Computed values

| crystal | symmetry | system | functional | remark | result |
|---|---|---|---|---|---|
| TS2 structure on the Sc–O cleavage pathway of Sc(OH)₂(H₂O)-OSc(OH)₂(H₂O) (a molecular model of Sc₂O₃) reacting with HCl in water | - | 3 further explicit waters, etchant at 1 mol/L, its parts already together, a path on which the metal first binds the new group; at this point: Sc-O breaks | ωB97M-V/SMD//B3LYP-D4 | - | bond order (Wiberg) of the Sc–O linkage to the departing fragment 0.06; central Sc atomic charge (IAO) 1.32 e; IAO partial charge of the leaving oxygen atom -0.88 e |
| clean Ir(111) | - | Cl atom (bonded to Mo) of intact adsorbed MoOCl4, coverage 0.98 × 10¹⁴ cm⁻² | r²SCAN ΔSCF on r²SCAN+rVV10 geometries | not checked against measurements; partly dissociated, with a bond stretched by over 18%; at best metastable, as a reacted form is lower | initial-state contribution to the Cl 2p3/2 core-level shift relative to Cl bonded to Mo in gas-phase MoOCl₄, with the work function of the adsorbate-free surface added -0.55 eV |
| a-SiO₂ slab with 4.1 surface OH per nm² | - | triethylaluminium adsorbed, in-plane cell area 1.45 nm² | transition-state theory on rev-vdW-DF2//r²SCAN+rVV10 | not checked against measurements; one patch of a glass that a learned potential made; the slab has a lower form | Arrhenius parameter Ea of molecular desorption at 250 °C 0.94 eV; log10(k_des/s⁻¹) for molecular desorption at 150 °C 8.5; log10(k_des/s⁻¹) for molecular desorption at 250 °C 10.7; log10(k_des/s⁻¹) for molecular desorption at 350 °C 12.1; log10(k_des/s⁻¹) for molecular desorption at 450 °C 13.2 |
| monoclinic HfO2 | P21/c | H migration by the interstitial mechanism, path: the lowest for long-range travel within one plane, charge +1 | HSE06 | not checked against measurements | Em 0.53 eV |
| amorphous TiO2 with 4.1 OH per nm² | - | MoCl5 adsorbed on a full inhibitor layer of (dimethylamino)trimethylsilane (bound by SiMe3(NMe2) + H* → SiC3H9* + C2H7N; 3.4 per nm²), 1.46 nm² cell | r²SCAN+rVV10 | not checked against measurements; one patch of a glass that a learned potential made | ΔE_ads for the molecularly adsorbed state (negative = stable) -0.52 eV |
| gaseous GaMe(tBu)⁻ | - | anion of: (tert-butyl)(methyl)gallium | ωB97M-V//ωB97X-D3(BJ) | - | ground-state 2S + 1 value 1 |
| interstitial Cl in amorphous In-Ga oxide (In:Ga = 3:1) | - | at a site where it rests at charge -1 as a chloride ion, with Cl bonded to In at 2.43 Å, In at 2.67 Å, In at 2.69 Å, Fermi level at the conduction band minimum, against ½Cl2 | HISS | a learned potential made the glass; not checked against measurements; one site in one model; includes a lasting rearrangement of the glass | E_form, charge state -1 -0.41 eV |
| gaseous As(vinyl) | - | name: vinylarsenic | ωB97M-V//ωB97X-D3(BJ) | - | ground-state 2S + 1 value 3 |
| the reaction H2O* + Cl* → HCl* + OH* on Al-terminated γ-TiAl(110) | - | - | harmonic transition-state theory on optB88-vdW//rev-vdW-DF2 | the same calculation in rev-vdW-DF2 missed its lab check on barriers | log10 of the backward rate constant in site⁻¹ s⁻¹ at 300 °C and unit coverages 10.3 |
| hydroxylated MgO(111), with 13.1 bridging OH per nm² | - | surface O atom (bonded to 2 H and 3 Mg; donating an H bond to Cl, donating an H bond to O; 0.2 Å above the adsorbate-free surface's top heavy atom) beside intact adsorbed TiCl4, coverage 1.09 per nm² | r²SCAN on r²SCAN+rVV10 geometries | a bond of the surface opens | net Bader charge of the oxygen atom in the ground state -1.44 e; final-state Bader charge of O, including the core-hole charge -0.93 e |
| a-GaZnO (Ga:Zn = 5:1) | - | Ga atom (bonded to 5 O; 3.31 Å from the defect) at an O vacancy holding one H (charge -1; as H on metal; the missing O was bonded to 2 Ga and 2 Zn; nearest metals Ga at 1.4 Å, Ga at 1.7 Å, Ga at 2.1 Å, Ga at 3.0 Å and Ga at 3.6 Å) | r2SCAN | not checked against measurements; a learned potential made the glass; metals trap two of the electrons, and in HSE06 such forms are almost never as stable as charge +1; without the cell's charged background, about 0.2 eV higher per unit of positive charge; with the core hole its sign may differ | initial-state gallium 1s core-electron binding energy minus its mean value in the film without defects -0.34 eV; Ga 1s binding energy shift in the initial-state approximation, relative to the same atom without the defect 0.06 eV |
| the gas-phase dissociative electron attachment e⁻ + α-terpinene → C10H15⁻ (SMILES C[C](C)C1=CC=C(C)CC1) + H | - | parent molecule: 1-isopropyl-4-methyl-1,3-cyclohexadiene | CCSD(T)//ωB97X-D3(BJ) | not checked against measurements | thermodynamic energy threshold E_thr at 0 K 2.77 eV |